DFT results

third intermediate in the aqueous cleavage of the Si-N bond of Si(NH2)2(OH)-NHSiH3 (a cluster model of silicon nitride) by water (helped by H3PO4), 3 further explicit waters, etchant at 1 mol/L, associative path; at this point: adduct
functional: B3LYP-D4/C-PCM
Si–N distance to the leaving group: 1.772 Å

gaseous Si(NH2)⁺, singlet, cation of: amidosilicon
functional: ωB97X-D3(BJ)
Si–N distance: 1.647 Å

second intermediate for Si-N bond breaking in wet etching of silicon nitride by aqueous HF2⁻ (cluster model Si(OH)3-N(SiH3)2), 3 further explicit waters, etchant at 1 mol/L, associative path; at this point: adduct
functional: B3LYP-D4/C-PCM
Si–N distance to the leaving group: 2.056 Å
silicon–fluorine distance in the new bond: 1.698 Å
bond angle between the newly attached and departing groups: 174 deg

fourth transition state in the aqueous cleavage of the Si-N bond of Si(NH2)3-NHSiH3 (a cluster model of silicon nitride) by HF with HCl, 3 further explicit waters, etchant at 1 mol/L, its parts already together, associative path; at this point: H transfer
functional: B3LYP-D4/C-PCM
Si–N distance to the leaving group: 1.883 Å
magnitude of the imaginary wavenumber: 469 cm-1

first transition state in the aqueous cleavage of the Si-N bond of SiF-NH at a corner of the cage Si4(NH)6, whose other corners bear H (a cluster model of silicon nitride) by acid hydrolysis with H3O⁺, 3 further explicit waters, etchant at 1 mol/L, associative path; at this point: Si-O forms
functional: B3LYP-D4/C-PCM
Si–N distance to the leaving group: 1.865 Å
magnitude of the imaginary wavenumber: 61 cm-1
Si···O distance for the bond being formed: 2.617 Å
∠(forming bond, bond to LG): 177 deg

the third transition state in the aqueous cleavage of the Si-N bond of Si(OH)2-NH in the ring Si(OH)2NH(SiH2NH)2 (a cluster model of silicon nitride) by acid hydrolysis with H3O⁺, 3 further explicit waters, etchant at 1 mol/L, associative path; at this point: Si-N breaks
functional: B3LYP-D4/C-PCM
Si–N distance to the leaving group: 2.326 Å
magnitude of the imaginary wavenumber: 109 cm-1

first intermediate in the aqueous cleavage of the Si-N bond of Si(NH2)3-NHSi(NH2)3 (a cluster model of silicon nitride) by acid hydrolysis with H3O⁺, 3 further explicit waters, etchant at 1 mol/L, associative path; at this point: adduct
functional: B3LYP-D4/C-PCM
Si–N distance to the leaving group: 1.746 Å
silicon–oxygen distance in the new bond: 1.890 Å
bond angle between the newly attached and departing groups: 93 deg

gaseous Si(NHSiMe3)⁻, triplet, anion of: (trimethylsilylamido)silicon
functional: ωB97X-D3(BJ)
remark: a ground state's spin is unsure
distance from central Si to ligand N: 1.829 Å

fifth transition state in the aqueous cleavage of the Si-N bond of Si(NH2)2F-N(SiH3)2 (a cluster model of silicon nitride) by water (helped by H3PO4), 3 further explicit waters, etchant at 1 mol/L, associative path; at this point: H transfer
functional: B3LYP-D4/C-PCM
Si–N distance to the leaving group: 1.819 Å
magnitude of the imaginary wavenumber: 399 cm-1

second transition state in the aqueous cleavage of the Si-N bond of Si(NH2)2F-NHSiH3 (a cluster model of silicon nitride) by F⁻, 4 further explicit waters, etchant at 1 mol/L, associative path; at this point: 2 H transfers
functional: B3LYP-D4/C-PCM
Si–N distance to the leaving group: 1.765 Å
magnitude of the imaginary wavenumber: 925 cm-1

the third transition state in the aqueous cleavage of the Si-N bond of Si(OH)2-NH in the ring Si(OH)2NH(SiH2NH)3 (a cluster model of silicon nitride) by water, 3 further explicit waters, in pure water, associative path; at this point: Si-N breaks
functional: B3LYP-D4/C-PCM
Si–N distance to the leaving group: 2.376 Å
magnitude of the imaginary wavenumber: 164 cm-1

first TS in the aqueous-phase, H3PO4-promoted hydrolysis of the Si-N bond of silicon nitride modeled as the cluster Si(NH2)2(OH)-NHSiH3, 3 further explicit waters, etchant at 1 mol/L, associative path; at this point: Si-O forms
functional: B3LYP-D4/C-PCM
remark: the vibrations don't confirm a saddle
Si–N distance to the leaving group: 1.695 Å
magnitude of the imaginary wavenumber: 13 cm-1
Si···O distance for the bond being formed: 3.076 Å
∠(forming bond, bond to LG): 81 deg

TS1 for cleavage of the Si–N bond of Si(NH2)2F–NHSiH3 (silicon nitride cluster model) by aqueous H3PO4, 4 further explicit waters, etchant at 1 mol/L, associative path; at this point: Si-O forms
functional: B3LYP-D4/C-PCM
Si–N distance to the leaving group: 1.685 Å
magnitude of the imaginary wavenumber: 54 cm-1
Si···O distance for the bond being formed: 2.888 Å
∠(forming bond, bond to LG): 72 deg

second transition state in the aqueous cleavage of the Si-N bond of Si(NH2)(OH)2-NH2 (a cluster model of silicon nitride) by F⁻, 3 further explicit waters, etchant at 1 mol/L, associative path; at this point: H transfer
functional: B3LYP-D4/C-PCM
Si–N distance to the leaving group: 1.871 Å
magnitude of the imaginary wavenumber: 1031 cm-1

second intermediate in the aqueous cleavage of the Si-N bond of Si(NHSiH3)2(NH2)-NH2 (a cluster model of silicon nitride) by acid hydrolysis with H3O⁺, 3 further explicit waters, etchant at 1 mol/L, associative path; at this point: adduct
functional: B3LYP-D4/C-PCM
Si–N distance to the leaving group: 1.756 Å
silicon–oxygen distance in the new bond: 1.808 Å
bond angle between the newly attached and departing groups: 90 deg

reactant complex of the gas-phase reaction Si(CH3)2(N(CH3)2)2 + cyclo[NHSiH2NHSiH2] → Si(CH3)2(N(CH3)2)(cyclo[NSiH2NHSiH2]) + HN(CH3)2, singlet; second reactant: a molecular model of a silazane ring of two Si; surface modeled: silicon nitride
functional: ωB97X-D3(BJ)
d(Si–N) for the bond broken by the reaction: 1.73 Å
Mayer bond order (MBO) of the Si–N bond cleaved during the reaction: 1.06
d(H–N) for the bond broken by the reaction: 1.00 Å
Mayer bond order (MBO) of the H–N bond cleaved during the reaction: 0.93
Si–N distance (bond formed in the reaction): 3.32 Å
Mayer bond order (MBO) of the Si–N bond created during the reaction: 0.04

second activated complex formed as H3PO4 breaks the Si–N bond of Si(NH2)2F–NHSiH3 (a cluster mimicking silicon nitride) in aqueous medium, 4 further explicit waters, etchant at 1 mol/L, associative path; at this point: 2 H transfers
functional: B3LYP-D4/C-PCM
Si–N distance to the leaving group: 1.735 Å
magnitude of the imaginary wavenumber: 290 cm-1

transition state of the gas-phase reaction Si(CH3)2(N(CH3)2)2 + Si(OCH3)(OSiH3)3 → Si(CH3)2(N(CH3)2)(OSi(OSiH3)3) + N(CH3)3, singlet path; second reactant: a molecular model of a methoxy group; surface modeled: silica
functional: ωB97X-D3(BJ)
interatomic distance R(Si-N) of the cleaving bond: 1.83 Å
Mayer bond order (MBO) of the Si–N bond being broken: 0.74
interatomic distance R(C-O) of the cleaving bond: 1.99 Å
Mayer bond order (MBO) of the C–O bond being broken: 0.34
incipient Si–O bond distance: 2.46 Å
forming-bond Si-O Mayer BO: 0.14

fourth intermediate in the aqueous cleavage of the Si-N bond of Si(NH2)2-NH in the ring Si(NH2)2NH(SiH2NH)2 (a cluster model of silicon nitride) by water (helped by H3PO4), 3 further explicit waters, etchant at 1 mol/L, associative path; at this point: adduct
functional: B3LYP-D4/C-PCM
Si–N distance to the leaving group: 1.963 Å
silicon–oxygen distance in the new bond: 1.667 Å
bond angle between the newly attached and departing groups: 93 deg

the seventh transition state in the aqueous cleavage of the Si-N bond of Si(NH2)2F-NHSiH3 (a cluster model of silicon nitride) by H2SO4, 3 further explicit waters, etchant at 1 mol/L, its parts already together, associative path; at this point: Si-N breaks
functional: B3LYP-D4/C-PCM
Si–N distance to the leaving group: 3.210 Å
magnitude of the imaginary wavenumber: 72 cm-1

second transition state for Si–N bond breaking in aqueous silicon nitride etching by H2O with the aid of H3PO4 (cluster model Si(NH2)2F-N(SiH3)2), 3 further explicit waters, etchant at 1 mol/L, associative path; at this point: H transfer
functional: B3LYP-D4/C-PCM
Si–N distance to the leaving group: 1.744 Å
magnitude of the imaginary wavenumber: 622 cm-1

fifth transition state in the aqueous cleavage of the Si-N bond of Si(NH2)F2-NHSiH3 (a cluster model of silicon nitride) by HF with H3O⁺, 3 further explicit waters, etchant at 1 mol/L, its parts already together, associative path; at this point: Si-N breaks
functional: B3LYP-D4/C-PCM
Si–N distance to the leaving group: 3.135 Å
magnitude of the imaginary wavenumber: 109 cm-1

transition state in the aqueous cleavage of the Si-N bond of Si(CH3)3-NHSiH3 (a cluster model of SiCN) by H3PO4, 3 further explicit waters, etchant at 1 mol/L, direct path with no adduct; at this point: Si-O forms and Si-N breaks
functional: B3LYP-D4/C-PCM
Si–N distance to the leaving group: 1.990 Å
magnitude of the imaginary wavenumber: 85 cm-1
Si···O distance for the bond being formed: 2.389 Å
∠(forming bond, bond to LG): 180 deg

second intermediate in the aqueous cleavage of the Si-N bond of Si(OH)3-NH2 (a cluster model of silicon nitride) by F⁻, 4 further explicit waters, etchant at 1 mol/L, associative path; at this point: adduct
functional: B3LYP-D4/C-PCM
Si–N distance to the leaving group: 1.967 Å
silicon–fluorine distance in the new bond: 1.716 Å
bond angle between the newly attached and departing groups: 175 deg

the second intermediate in the aqueous cleavage of the Si-N bond of Si(NHSiH3)2F-NHSiH3 (a cluster model of silicon nitride) by OH⁻, 3 further explicit waters, etchant at 1 mol/L, associative path; at this point: adduct
functional: B3LYP-D4/C-PCM
Si–N distance to the leaving group: 2.055 Å
silicon–oxygen distance in the new bond: 1.653 Å
bond angle between the newly attached and departing groups: 92 deg

transition state of the gas-phase ligand exchange Nb((CH3)3CN)(N(CH3)2)3 + SiH2Cl2 → Nb((CH3)3CN)(N(CH3)2)2Cl + SiH2ClN(CH3)2, singlet path
functional: ωB97X-D3(BJ)
incipient Si–N bond distance: 2.63 Å
forming-bond Si-N Mayer BO: 0.18

second activated complex formed as H3PO4 breaks the Si–N bond of Si(NH2)3–NHSi(OH)3 (a cluster mimicking silicon nitride) in aqueous medium, 3 further explicit waters, etchant at 1 mol/L, associative path; at this point: H transfer
functional: B3LYP-D4/C-PCM
Si–N distance to the leaving group: 1.821 Å
magnitude of the imaginary wavenumber: 979 cm-1

first intermediate formed when aqueous HF cleaves the Si-N bond of the silicon nitride model cluster Si(OH)3-NHSiF3, 3 further explicit waters, etchant at 1 mol/L, associative path; at this point: adduct
functional: B3LYP-D4/C-PCM
Si–N distance to the leaving group: 1.754 Å
silicon–fluorine distance in the new bond: 1.767 Å
bond angle between the newly attached and departing groups: 86 deg

the second intermediate in the aqueous cleavage of the Si-N bond of Si(OH)3-N(SiH3)2 (a cluster model of silicon nitride) by H2F3⁻, 3 further explicit waters, etchant at 1 mol/L, associative path; at this point: adduct
functional: B3LYP-D4/C-PCM
Si–N distance to the leaving group: 2.149 Å
silicon–fluorine distance in the new bond: 1.686 Å
bond angle between the newly attached and departing groups: 176 deg

third saddle point on the path by which the HF2⁻ anion cleaves the Si–N bond of the silicon nitride model compound Si(OH)2F-NHSiH3 in water, 3 further explicit waters, etchant at 1 mol/L, associative path; at this point: Si-N breaks
functional: B3LYP-D4/C-PCM
Si–N distance to the leaving group: 2.398 Å
magnitude of the imaginary wavenumber: 122 cm-1

intermediate 1 for Si-N scission in Si(NH2)F2-NH2 (Si3N4 cluster model) by aqueous HF2⁻, 3 further explicit waters, etchant at 1 mol/L, associative path; at this point: adduct
functional: B3LYP-D4/C-PCM
Si–N distance to the leaving group: 1.731 Å

the second intermediate in the aqueous cleavage of the Si-N bond of Si(NH2)3-N(CH3)SiH3 (a cluster model of SiCN) by OH⁻, 3 further explicit waters, etchant at 1 mol/L, associative path; at this point: adduct
functional: B3LYP-D4/C-PCM
Si–N distance to the leaving group: 1.790 Å
silicon–oxygen distance in the new bond: 1.663 Å
bond angle between the newly attached and departing groups: 94 deg